Computed values

formula	symmetry	method	remark	electron effective mass [electron masses]
Cd5HgS3Te3	Cm	DFT-PBEsol	doubtful: the gap is so narrow that the bands may be inverted	0.04
In2Se3S2	Cm	rev-vdW-DF2	-	0.19
CaSn2O3	Pnma	MS0	-	0.53
CaMg5Se6	C2/m	DFT-r2SCAN	-	0.36
scheelite-type scandium vanadate	I41/a	LAK	doubtful	3.63
BeZn3Se3S	R3m	OFR2	-	0.17
MgHgZnTe3	Cm	BEEF-vdW	-	0.08
RaMg2S3	Immm	r²SCAN+D4	-	0.44